Computed values

Ta((CH3)3CNH)(NH3) adsorbed on N-terminated ε-TaN(10-11) by rev-vdW-DF2 → intramolecular C–N bond length of the adsorbed species 1.50 Å
amorphous multicomponent oxide with In, Ga and Zn cations in a mole ratio of 2:2:1, O atom (neighbours In at 2.12 Å (which has 5 O), In at 2.15 Å (5 O), In at 2.27 Å (6 O), In at 2.40 Å (5 O); 2.55 Å from the defect) at interstitial H (charge -1; as H on metal; nearest metals In at 1.9 Å, In at 2.0 Å, In at 2.8 Å, In at 3.1 Å and In at 3.4 Å) by DFT (r2SCAN) (remark: such values missed their lab check; a learned potential made the glass; usually not the lowest form at this charge) → ¹⁷O quadrupole coupling constant (C_Q) 2.32 MHz, electric field gradient asymmetry parameter 0.76
isolated system of one neutral titanium atom and one neutral cesium atom, lowest state found, E(AB) − E(A) − E(B) by scalar-relativistic ωB97M-V (remark: not checked against measurements) → pair interaction energy at an interatomic distance of 0.3 Å 7715.6 eV, pair interaction energy at an interatomic distance of 0.35 Å 5219.2 eV, pair interaction energy at an interatomic distance of 0.4 Å 3680.6 eV, pair interaction energy at an interatomic distance of 0.45 Å 2683.2 eV, pair interaction energy at an interatomic distance of 0.5 Å 1972.4 eV, pair interaction energy at an interatomic distance of 0.6 Å 1087.3 eV
an extra Cu atom in hydrogenated amorphous silicon nitride (SiN:H) with 20% H, charge +2, mean over cells' lowest sites by DFT (r2SCAN) (remark: the glass is a bond-switching model; the guest binds to a flaw of the glass in some cells) → Cu Bader charge 0.93 e, total magnetic moment 1 μ_B
interstitial O in a non-crystalline In-Ga-Zn mixed oxide (In:Ga:Zn = 1:2:1 by moles of metal), mean over sites, EF = Ec, versus ½O2 by HISS (remark: a learned potential made the glass; not checked against measurements, and a related check on crystals missed) → formation energy in charge state 0 0.85 eV, formation energy in charge state -2 -2.25 eV
BN in F-43m, substitutional antimony impurity at the boron site, charge state +1, 1 unpaired electron, free-carrier scattering neglected, defect concentration 1 × 10²⁰ cm⁻³ by HSE06 (partly with r2SCAN force constants) + T-matrix and Boltzmann transport (remark: the same calculation in r2SCAN missed its lab check on dopants that give free carriers; leaves out scattering by the defect's spin or reorientation; from a small supercell, whose images affect the defect strongly) → average phonon-defect relaxation rate 1/τ at 3 THz, mass mismatch only 2.6 ns⁻¹, average phonon-defect relaxation rate 1/τ at 4 THz, mass mismatch only 13 ns⁻¹, average phonon-defect relaxation rate 1/τ at 6 THz, mass mismatch only 560 ns⁻¹, average phonon-defect relaxation rate 1/τ at 8 THz, mass mismatch only 280 ns⁻¹, average phonon-defect relaxation rate 1/τ at 12 THz, mass mismatch only 69 ns⁻¹, average phonon-defect relaxation rate 1/τ at 16 THz, mass mismatch only 58 ns⁻¹
HfZrO4 in Pc, vacancy of O, on the O site with 2 Hf + 2 Zr neighbours at a mean 2.19 Å, net spin 0 μB at charge 0 and 1 μB at charge -1, in a metastable form at charge 0 by HISS (remark: this method missed its lab check) → (0/1−) acceptor level above the valence band 5.81 eV, (0/1−) acceptor level below the conduction band 0.68 eV
SiH2Cl2/Mo(321) by optB88-vdW//rev-vdW-DF2 (remark: the same calculation in rev-vdW-DF2 missed its lab check; some starts fell apart, so it may be short-lived) → energy of adsorption (negative = exothermic) -0.87 eV, ΔE_form with HCl, SiH4 and H2 gases as the energy reference -2.51 eV